Computed values

1. niobium disilicide [#180], interstitial Os (Osᵢ) diffusion: r²SCAN osmium Bader net charge in the minimum-energy state -2.96 e, magnetic moment of Os in the lowest-energy state 0 μ_B, relaxation volume Ω_rel of the lowest-energy state 22.9 Å^3, shortest Os-Si distance in the lowest-energy state 2.23 Å, shortest Os-Nb distance in the lowest-energy state 2.73 Å